Calculated properties

crystal  symmetry  case  method  remark  result
GeO$_2$ in the amorphous state  -  reaction Ge-O + CH3OH → Ge-OCH3 + H-O of one molecule with one Ge-O bond, one site chosen for a low-lying TS, d(Ge–O) = 1.75 Å, ∠Ge–O–Ge = 113°, 4 O on the attacked Ge, 2 Ge on the leaving O  transition-state theory on r2SCAN+rVV10  not checked against measurements; a learned potential made the glass; the attacked bond doesn't fully break; no tunnelling or back reaction  log10(A/s⁻¹) at 900 °C (ZPE term included in A) 13.5
breaking of the silicon-silicon bond in Si(SiH$_3$)(OH)$_2$-SiH$_3$ (a molecular model of silicon) by the OH⁻ ion in water  -  explicit solvation by 2 further H2O, 1 mol dm⁻³ etchant, by an associative mechanism  LC-ωPBE-D3(BJ)/SMD//B3LYP-D4  this method missed its lab check  Gibbs free energy of the reactant complex relative to the separated reactants at 25 °C -19.4 kJ/mol; Gibbs free energy change at 25 °C from the separated reactants to transition state 1 (Si-O bond-forming step) 26.4 kJ/mol; free energy of intermediate 1 (adduct) at 25 °C with respect to the separated reactants 9.0 kJ/mol; G(TS2) − G(separated reactants) for the Si–Si bond-breaking step at 25 °C 21.6 kJ/mol; ΔG of the second intermediate vs. separated reactants (bond broken, new group bound to the center, 25 °C) -7.1 kJ/mol; relative Gibbs energy of the third transition state (hydrogen transfer, 25 °C, separated reactants = 0) -11.3 kJ/mol
the reaction CH3C(O)O* → CH2C(O)O* + H* on Ir(100)  -  -  r2SCAN+rVV10//rev-vdW-DF2  not checked against measurements  ΔE$_r$ (each adsorbed species calculated separately) -0.29 eV
a single Sn adatom on Rh(110)  -  -  transition-state theory on PBEsol  the same calculation in r2SCAN+rVV10 missed its lab check on barriers  Γ$_{hop}$ per path in the second easiest direction at 25 °C 2.9e-11 s⁻¹; Γ$_{hop}$ per path in the second easiest direction at 100 °C 1.1e-06 s⁻¹; Γ$_{hop}$ per path in the second easiest direction at 250 °C 0.20 s⁻¹; Γ$_{hop}$ per path in the second easiest direction at 400 °C 160 s⁻¹
a regular Si-Si bond with added F near the interface of Si4O5N2 on Si(001)  -  0.1 Å into the amorphous Si4O5N2 from interface 2  hybrid DFT (HSE06)  one site in one model; its depth differs with its charge  total spin magnetisation in charge state 0 1 μB; d$_{min}$ of the F atom (bond to Si, q = 0) 1.581 Å; net atomic charge on the F atom from IAO population analysis, charge state 0 -0.54 e; max. Hirshfeld spin per atom (Si, q = 0) 0.47 μB
ZnSnO$_3$ in the amorphous state  -  one Ne atom, at one cell's bottleneck, in a ring of 2 Sn, 4 Zn and 6 O atoms, centred 1.44 Å from the nearest atom of the undisturbed glass, closest contact Ne to O 2.18 Å  PBE0-D3(BJ) on r2SCAN+rVV10 geometries  not checked against measurements; a learned potential made the glass; bonds of the glass change  permeation activation energy E$_P$ (maximum along the most favorable pathway through the glass, measured from the free gas) 2.80 eV
amorphous 1:1:4 indium-gallium-zinc oxide  -  Zn atom (with a share of the trapped electrons; neighbours O at 1.97, 2.09 and 2.11 Å; nearest metal Zn at 2.42 Å; 1.53 Å from the defect) at an O vacancy with one H 4.2 Å away (charge -1; as H on metal; the missing O was bonded to 4 Zn; the metals nearest to the vacant site are Zn at 1.5 Å, Zn at 1.7 Å, In at 2.1 Å, Zn at 2.7 Å and Zn at 3.3 Å)  LAK ΔSCF on r2SCAN geometries  not checked against measurements; a learned potential made the glass; it may ionize in a larger cell; metals trap two of the electrons, and in HSE06 such forms are almost never as stable as charge +1; without the cell's charged background, about 0.2 eV higher per unit of positive charge  Zn 2p core-level shift (CLS) from the mean Zn binding energy in the pristine film -0.34 eV
wurtzite GaN alloyed with Zn and Ti at 16.7% and 16.7% of the cation sites, respectively  -  (0001)-oriented film at 0% biaxial strain, single Ga$_{32}$Zn$_8$Ti$_8$N$_{48}$ special quasirandom structure, lowest unconstrained polarization-switching path found for 48 formula units  DFT (r2SCAN)  not checked against measurements  activation barrier for ferroelectric switching 93.6 meV per formula unit
cubic gallium monoarsenide  #216  gallium vacancy in the gallium core of the Lomer dislocation, Burgers vector 1/2⟨110⟩, line along ⟨110⟩, glide plane (001), core structure: 5/7 ring, one defect per 16.0 Å of line  DFT (r2SCAN)  this method missed its lab check in Si; may be much too strong, as the cell's other dislocations add to the shear; the clean dislocation would itself be charged; includes the potential of a charged line, which depends on the cell; the crystal between the cell's cores is strongly sheared; a neighbour fills the vacancy at the core or in the bulk  binding energy to the dislocation, positive if they attract, Fermi level 47% of the way up the gap, charge +3 at the core and -2 in the bulk 0.98 eV
hydrolysis of the Ga–As bond in the GaAs cluster model Ga(OH)$_2$(H$_2$O)-AsH$_2$ by H2O in aqueous solution  -  neat H₂O, hydrolytic route, 4 added explicit H₂O  ωB97M-V/SMD//B3LYP-D4  this method missed its lab check; includes the metal's uptake of water; the metal may hold too few waters  electronic energy of the intermediate relative to the separated reactants (with the bond whole and no new group other than water on the metal) -41.1 kJ/mol
pristine (100) facet of Cu  -  ordered monolayer of the amine C6H7N (R-NH2 → RNH2*, R = phenyl)  optB88-vdW on rev-vdW-DF2 geometries  this kind of calculation missed its lab check; at one density or more, not every molecule is bonded to the surface  surface coverage that minimizes the energy per molecule (out of 3.94, 4.51 and 5.26) 3.94 molecules/nm²
reaction Ru(dmbd)(CO)3* → Ru(dmbd)(CO)2* + CO* on Al-terminated RuAl(100) precovered with 1.2 dmbd per nm²  -  1.61 nm² cell, dmbd: 2,3-dimethylbutadiene  optB88-vdW//rev-vdW-DF2  the same calculation in rev-vdW-DF2 missed its lab check on clean surfaces' barriers; the barrier may be far too high, as the path may not begin at the reactant's lowest pose; the saddle has no imaginary mode on a rigid slab; any barrier to entering the layer is left out  E$_{TS}$ − E(gas-phase reactant) -0.59 eV
formation of 2 H* from surface-bound H$_2$ on the (321) facet of Mo with (CH$_3$)$_3$CN already adsorbed at an areal density of 3.0 nm⁻²  -  supercell area of 1.67 nm²  harmonic transition-state theory on rev-vdW-DF2  this method missed its lab check on clean surfaces' barriers; the layer has a lower arrangement that the search missed; the layer rearranges into a higher form than its reference, and a lower one may exist; the search may have missed a lower arrangement of the layer  log10(k$_{rev}$/s⁻¹) at 300 °C, per site at unit coverages 0.2; base-10 logarithm of the reaction probability per incident gas molecule at 300 °C, if not blocked by the layer -0.5
cubic gallium monophosphide  -  complex of a nitrogen-for-phosphorus substitution and a vacancy on the phosphorus sublattice, charge 0, spin 1/2, about C1 symmetry, nucleus: P with 4 Ga at 2.35 to 2.45 Å, 2.45 Å from the atom with the most spin  hybrid DFT (HSE06)  this charge is never the stable one; the isotropic part lacks core polarization  isotropic component of the phosphorus-31 hyperfine tensor 154 MHz; axial hyperfine parameter b of phosphorus-31 (with A∥ = a + 2b) 18.0 MHz
non-crystalline Ga-Zn oxide of metal composition Ga:Zn = 5:1  -  random atom, without defects  LAK ΔSCF on r2SCAN geometries  not checked against measurements; a learned potential made the glass  Zn 2p BE shift vs. the defect-free film's Zn mean (average of the 3 sites with 5 O as bonded neighbors) -0.13 eV
W  Pm-3n  I trapped at a vacancy, the lowest of the inequivalent W sites, vacancies in equilibrium, under 1 bar each of HI and H2, if no compound forms  RPBE on rescaled r2SCAN geometries  not checked against measurements  log10 of the iodine solubility (atoms per host atom) at 100 °C -76.5; log10 of the iodine solubility (atoms per host atom) at 400 °C -44.7; log10 of the iodine solubility (atoms per host atom) at 800 °C -29.9
α-quartz silicon(IV) oxide  #154  complex of a carbon-for-oxygen substitution and copper at an interstitial site, total magnetic moment 2 μB for q = +1 and 1 μB for q = 0  HISS  the spin is unsure; this method missed its lab check  E(+/0) - E$_{VBM}$ 3.82 eV; E$_{CBM}$ - E(+/0) 5.15 eV
the reaction WO2Cl2* → WO2Cl* + Cl* on Si-terminated tetragonal WSi2(112) precovered with 12.9 O per nm²  -  1.24 nm² cell  harmonic transition-state theory on rev-vdW-DF2  this method missed its lab check on clean surfaces' barriers; the surface itself rearranges; the layer rearranges into a higher form than its reference, and a lower one may exist; may include a further rebuilding of the surface  log10(k$_{rev}$/s⁻¹) at 300 °C, per site at unit coverages -5.8
O vacancy with 2 neighboring O replaced by 2 N, near the a-HfO$_2$/a-In$_2$O$_3$ interface  -  2.0 Å into the a-HfO$_2$ from interface 1  TASK  one site in one model; the defect moves or rebonds away from this site; a nearby site is lower; a lower state of another sort isn't counted; an unsure charge correction; the same calculation in HSE06 missed its lab check  thermodynamic charge-state transition energy (+6/+2) measured from the valence band top of amorphous In$_2$O$_3$ 1.06 eV
ordered Hf$_{0.5}$Zr$_{0.5}$O$_2$  #7  complex of a tungsten-for-hafnium substitution and hydrogen at an interstitial site, polar orthorhombic phase, Hf and Zr in alternate (001) planes, charge +1, spin 1, about C1 symmetry, nucleus: Hf with 7 O at 2.04 to 2.26 Å, 3.48 Å from the atom with the most spin  DD-PBE0 on HSE06 geometries  -  atomic spin population (Voronoi partitioning) 0.004 electrons
Ga$_2$O$_3$ in the amorphous state  -  reaction Ga-O + NH3 → Ga-NH2 + H-O of one molecule with one Ga-O bond, lowest obtained in a survey of bonds of the same type  PBE0-D3(BJ) on r2SCAN+rVV10 geometries  the same calculation in r2SCAN+rVV10 missed its lab check on reaction energies; a learned potential made the glass; the search is unsure in glasses with a metal; the attacked bond doesn't fully break; includes a lasting rearrangement of the glass  E(product) − E(empty glass) − E(free molecule) -1.07 eV
wurtzite ZnO  P63mc  Rh on Zn's site, charge 0, spin 3/2, about C3v symmetry, nucleus: O with 4 Zn at 1.96 to 1.98 Å, 5.01 Å from the atom with the most spin, mean of 6 alike  DD-PBE0 on HSE06 geometries  the sign means little, as η is near 1  ¹⁷O quadrupole coupling constant 0.18 MHz
pristine aluminum (111) substrate  -  Cl atom (in Cl3Ti; bonded to Ti, and to Al of the surface; one of 2 alike) of the adsorbed product of the step TiCl4 → TiCl3* + Cl*, coverage = 0.91/nm2  PBEsol ΔSCF on r2SCAN+rVV10 geometries  its lab check passed, but had no case like this; the product may have lower forms  E$_B$(Cl 2p3/2) (E$_F$ = 0, calibrated to one experimental line) 199.01 eV
clean (100) surface of TiN  -  surface Ti atom (bonded to H and 5 N; 0.1 Å above the adsorbate-free surface's top heavy atom; one of 2 alike) beside the adsorbed product of the step H2 → H* + H* (H2 dissociates at a bond to H), coverage = 0.86/nm2  RPBE ΔSCF on r2SCAN+rVV10 geometries  its lab check passed, but had no case like this; the product may have lower forms  Ti 2p3/2 BE shift from the substrate signal 0.18 eV